formula  case  theory  work function [eV]
layered perovskite VSr₂O₄(001)  19.2-Å-thick slab  DFT-PBE  1.88
Fe2Ni  (10-10) film, about 10 Å thick ({211} on the underlying cubic axes)  AM05  3.93